Task: estimate the r²SCAN+U+rVV10 result for CrI6NaRb2 (C2/m, No. 12).
Answer: formation energy -1.19 eV per atom